Ca<sub>2</sub>As<sub>2</sub>O<sub>7</sub> (space group #2)
functional: MACE-MPA-0 (machine-learned potential)
V/N: 15.0 A^3/atom

Hf<sub>3</sub>Fe<sub>4</sub>Ga (space group #166)
functional: MACE-MPA-0 (machine-learned potential)
V/N: 14.5 A^3/atom

IrPTe (space group #14)
functional: revTPSS
V/N: 19.0 A^3/atom

Rb<sub>2</sub>AgRhF<sub>6</sub> (space group #225)
functional: HSE06
V/N: 16.9 A^3/atom